First-principles data

amorphous oxide with a metal composition of In:Ga:Zn = 2:1:3, O atom (bonded to 2 Ga and 1 Zn; 1.63 Å from the defect) at an O vacancy holding two H (charge +2; as one H on metal and a hydroxyl; the missing O was bonded to 1 Ga and 3 Zn; nearest metals Zn at 1.9 Å, Zn at 2.0 Å, Zn at 2.3 Å, Ga at 3.1 Å and Zn at 3.4 Å) | r2SCAN (remark: such values missed their lab check; a learned potential made the glass) | quadrupole coupling C_Q of ¹⁷O 3.79 MHz | field-gradient asymmetry η 0.57
amorphous oxide with a metal composition of In:Ga:Zn = 5:1:3, O atom (bonded to 3 In and 1 Zn; 3.85 Å from the defect) at interstitial H (charge +1; as a hydroxyl; nearest metals Zn at 2.4 Å, Zn at 2.5 Å, Zn at 2.5 Å, In at 2.6 Å and In at 2.7 Å) | r2SCAN (remark: not checked against measurements; a learned potential made the glass; the structure isn't a minimum in HSE06; includes a lasting rearrangement of the glass; without the cell's charged background, about 0.2 eV higher per unit of positive charge; with the core hole its sign may differ) | initial-state O 1s binding-energy shift (relative to its element's mean in the defect-free film) 0.29 eV | initial-state O 1s binding-energy shift (relative to the same atom without the defect) -0.01 eV
reaction Ru(hfac)2(CO)2(g) + 6 (CH3)2NNH2(g) → Ru(s) + 6 CH3NCH2(g) + 6 HCN(g) + 6 CO(g) + H2(g) + 12 HF(g), hfac: hexafluoroacetylacetonate | optB88-vdW//rev-vdW-DF2 (remark: this method missed its lab check, putting depositions too far uphill) | electronic reaction energy 10.22 eV | reaction free energy with each gas at 1 bar (200 °C) -10.18 eV | reaction free energy with each gas at 1 bar (300 °C) -13.95 eV | reaction free energy with each gas at 1 bar (400 °C) -17.73 eV
decomposition step of surface-bound cyclic CH(O)CHCHCHCHCH to cyclic CCHCH(O)CHCHCH plus adsorbed H on W(110) | rev-vdW-DF2 | C-H distance in the transition state (breaking bond) 1.57 Å | magnitude of the transition state's imaginary frequency (rigid slab) 1129 cm-1 | net Bader charge on the adsorbate in the transition state -2.00 e | zero-point correction to the forward barrier -0.16 eV
alpha-aluminium oxide, Ge substitutional on Al, net spin 1 μB at charge -2 and 0 μB at charge -3 | r2SCAN (remark: one charge is never the lowest (negative U); this method missed its lab check) | transition level above valence band (-2/-3) 7.04 eV | transition level below conduction band (-2/-3) 0.12 eV
gas-phase dissociative electron attachment e⁻ + Hf(NHtBu)(OMe)3 → Hf(NHtBu)(OMe)2 + OCH3⁻ | r2SCAN-D4//ωB97X-D3(BJ) (remark: not checked against measurements) | thermochemical threshold energy at 0 K 3.49 eV
β-Si3N4(0001) with NH2 and NH coverages of 6.0 and 6.0 nm⁻², etch step (*N)ZrF3 + HCl(g) → *NH + ZrClF3(g) (HCl breaking the last Zr-N back bond; once the site has reacted with 2 HF; Zr in place of the reacting Si atom; the site also has a dative bond to *NH2), 1.50 nm² cell | HSE06-D3(BJ)//r2SCAN+rVV10 (remark: not checked against measurements; a lower adsorbed state, with the proton already passed, may exist) | adsorption energy before reaction (negative if bound) -0.37 eV
Ni(acac)2 adsorbed on Ni/Si-terminated NiSi(010) (axes b < a < c), acac: acetylacetonate | detailed balance with unit sticking on r2SCAN+rVV10//rev-vdW-DF2 (remark: the same calculation in rev-vdW-DF2 missed its lab check on binding energies) | log10 of the desorption rate constant in s⁻¹ (200 °C) -24.8 | log10 of the desorption rate constant in s⁻¹ (300 °C) -17.1 | log10 of the desorption rate constant in s⁻¹ (400 °C) -11.8
bare CoSi2(111), ending in a Si-Co-Si trilayer, ordered monolayer of the amine C18H39N (R-NH2 → RNH2*, R = octadecyl), 5.47 molecules per nm², 2 per cell | BEEF-vdW on rev-vdW-DF2 geometries (remark: this kind of calculation missed its lab check; such changes were mostly too negative; not every molecule is bonded to the surface) | change in work function on coating -2.91 eV
Si on Ga's site with added H near the interface of Al2O3 on cation-terminated In0.5Ga0.5As(001), 3.7 Å into the In0.5Ga0.5As from interface 1, the upper cation-terminated (001) face of In0.5Ga0.5As against Al2O3 | r2SCAN (remark: one site in one model; one charge is only metastable; the passivant doesn't stay bonded at the defect; includes a wider rearrangement of the stack; the same calculation in HSE06 missed its lab check) | transition level above valence band of In0.5Ga0.5As (+2/+1) 0.67 eV
SiClOCH3 adsorbed on Si-terminated ZrSi2(021) (axes c < a < b) | RPBE//rev-vdW-DF2 (remark: the same calculation in rev-vdW-DF2 missed its lab check) | formation energy (against CH4(g), H2O(g), SiH4(g), HCl(g) and H2(g)) -0.44 eV
unpassivated In0.5Ga0.5As(110) surface, etch step *InF + HF(g) → *InF-F + H (on 1 As) (HF splitting its H-F bond; once the site has reacted with 1 HF), 1.46 nm² cell | HSE06-D3(BJ)//r2SCAN+rVV10 (remark: not checked against measurements; the alloy is an ordered stand-in) | adsorption energy before reaction (negative if bound) -1.13 eV
Si (silicon), interstitial Cr complexed with Au on a lattice site, in its lowest form at each charge | DD-r2SCAN | lowest principal value of the elastic dipole (positive if it expands the crystal) (charge 0) 2.6 eV | middle principal value of the elastic dipole (positive if it expands the crystal) (charge 0) 2.6 eV | highest principal value of the elastic dipole (positive if it expands the crystal) (charge 0) 12.2 eV
amorphous CaMgSi2O6, reaction Ca-O + NH3 → Ca-NH2 + H-O of one molecule with one Ca-O bond, at one 2.44 Å bond picked as typical, with the attacked Ca bonded to 5 O, and the leaving O to 1 Si, 1 Mg and 2 Ca at angles of 90°, 95° and 123° to the bond | PBE0-D3(BJ) on r2SCAN+rVV10 geometries (remark: a learned potential made the glass; a higher saddle may lie on the way) | theoretical gap of the cell at Γ (at the transition state) 5.50 eV
the aqueous cleavage of the Si-Si bond of Si(NH2)3-SiH3 (a cluster model of silicon-rich nitride) by OH⁻, 3 further explicit waters, etchant at 1 mol/L, associative path | LC-ωPBE-D3(BJ)/SMD//B3LYP-D4 (remark: this method missed its lab check) | Gibbs energy of the reactant complex relative to the separated reactants (25 °C) 35.4 kJ/mol | Gibbs energy of the first transition state relative to the separated reactants (Si-O forms, 25 °C) 65.6 kJ/mol | Gibbs energy of the first intermediate relative to the separated reactants (adduct, 25 °C) 34.3 kJ/mol | Gibbs energy of the second transition state relative to the separated reactants (Si-Si breaks, 25 °C) 46.3 kJ/mol | Gibbs energy of the second intermediate relative to the separated reactants (with the bond broken and a new group on the center, 25 °C) 1.3 kJ/mol | Gibbs energy of the third transition state relative to the separated reactants (H transfer, 25 °C) 7.1 kJ/mol
excess Li atom in non-crystalline Cu50Ta50, relaxed from the largest voids, mean over sites | PBEsol on r2SCAN geometries (remark: the same calculation in r2SCAN missed its lab check; a learned potential made the glass; single hops understate the barrier to diffusion) | barrier of the easiest single hop 0.91 eV
polar orthorhombic (Pca21) ZrO2 with In on 6.25% of the cation sites and compensating vacancies on 1.56% of the O sites, clamped to the polar phase's (001) plane at 0% biaxial strain, in its own lowest orientation, one quasi-random Zr30In2O63 cell | LDA (remark: not checked against measurements) | energy relative to the polar Pca21 film 0.0 meV per formula unit
amorphous gallium zinc oxide with an atomic Ga:Zn ratio of 2:1, O atom (bonded to 3 Ga; 3.05 Å from the defect) at an O vacancy holding one H (charge +1; as H on metal; the missing O was bonded to 3 Ga; nearest metals Ga at 1.8 Å, Ga at 1.9 Å, Ga at 2.8 Å, Ga at 3.5 Å and Ga at 3.7 Å) | HSE06 on r2SCAN geometries (remark: such values missed their lab check; a learned potential made the glass; includes a lasting rearrangement of the glass; the sign means little, as η is near 1) | quadrupole coupling C_Q of ¹⁷O 5.50 MHz
SiOₓ glass (x = 1.75, simulated as Si40O70), reaction Si-Si + NH3 → Si-NH2 + H-Si of one molecule with one Si-Si bond, at one 2.35 Å bond picked as typical, with the attacked Si bonded to 3 O and 1 Si, and the leaving Si to 3 O and 1 Si at angles of 102°, 103° and 132° to the bond, before the molecule comes | r2SCAN+rVV10 (remark: the glass is a bond-switching model) | Bader charge of the attacked Si 2.55 e | Bader charge of the leaving Si 2.36 e
HfO2 in Pca21, W on Hf's site, charge -1, spin 3/2, about C1 symmetry, nucleus: O with 2 Hf at 2.09 to 2.11 Å and 1 W at 2.13 Å, 2.13 Å from the atom with the most spin | HSE06 (remark: the electron may be partly the host's own) | principal ¹⁷O hyperfine value (smallest in size) -0.87 MHz | principal ¹⁷O hyperfine value (middle in size) 1.35 MHz | principal ¹⁷O hyperfine value (largest in size) 4.94 MHz | core-polarization part of the isotropic ¹⁷O hyperfine coupling 1.12 MHz
amorphous indium gallium oxide with an atomic In:Ga ratio of 1:2, O atom (neighbours Ga at 1.89 Å (which has 5 O), Ga at 2.07 Å (5 O), In at 2.09 Å (5 O), In at 2.22 Å (6 O); 3.97 Å from the defect) at an O vacancy (charge +2; the missing O was bonded to 2 In and 1 Ga; nearest metals Ga at 2.1 Å, In at 2.4 Å, In at 2.7 Å, Ga at 3.0 Å and Ga at 3.4 Å), 1 eV broadening, energy scale calibrated to ZnO's measured peak | r2SCAN with half a core hole (remark: not checked against measurements; a learned potential made the glass) | peak cross-section of the O K-edge absorption (1st of 3 peaks) 1.16 Mb | peak cross-section of the O K-edge absorption (2nd of 3 peaks) 0.96 Mb | peak cross-section of the O K-edge absorption (3rd of 3 peaks) 0.52 Mb
amorphous ZrO2 on amorphous Al2O3, O atom (bonded to 1 Al at 1.82 Å and 2 Zr at 2.09 to 2.11 Å; 2.4 Å from the defect's centre; at the interface) at an O vacancy (charge +1; spin moment 1 μB; 1.8 Å into the amorphous ZrO2 from the interface) in a stack | PBEsol ΔSCF on HSE06 geometries (remark: atoms' shifts narrowly missed their lab check; one small model of the interface; the mean of any spin-split line) | core-level O 1s binding-energy shift (relative to the same atom without the defect) 0.58 eV
H/Si0.5Ge0.5(100)-(2×1) at a coverage of 1 H per dimer atom, recoil ejection of Ge from the surface, kick along the outward normal to the Ge atom, which has 3 Ge-Ge and 1 Ge-Si bonds to the surface and lies 2.66 Å below the highest atom, 1.22 nm² cell at 0 K, one trajectory after a recoil of 11.21 eV | r2SCAN molecular dynamics | magnetic moment within the Ge's atomic spheres (at 87.49 fs) 0.00 μB | magnetic moment within the Ge's atomic spheres (at 102.89 fs) 0.00 μB | magnetic moment within the Ge's atomic spheres (at 124.89 fs) 0.53 μB | magnetic moment within the Ge's atomic spheres (at 149.09 fs) 0.60 μB | magnetic moment within the Ge's atomic spheres (at 177.69 fs) 0.68 μB | magnetic moment within the Ge's atomic spheres (at 217.29 fs) 0.74 μB
amorphous indium gallium oxide with an atomic In:Ga ratio of 2:1, In atom (bonded to 5 O; 3.97 Å from the defect) at an O vacancy (charge +2; the missing O was bonded to 3 In and 1 Ga; nearest metals In at 2.4 Å, Ga at 2.5 Å, In at 2.5 Å, In at 2.6 Å and Ga at 3.3 Å) | r2SCAN (remark: not checked against measurements; a learned potential made the glass; includes a lasting rearrangement of the glass; without the cell's charged background, about 0.2 eV higher per unit of positive charge; with the core hole its sign may differ) | initial-state In 1s binding-energy shift (relative to its element's mean in the defect-free film) 0.21 eV | initial-state In 1s binding-energy shift (relative to the same atom without the defect) -0.07 eV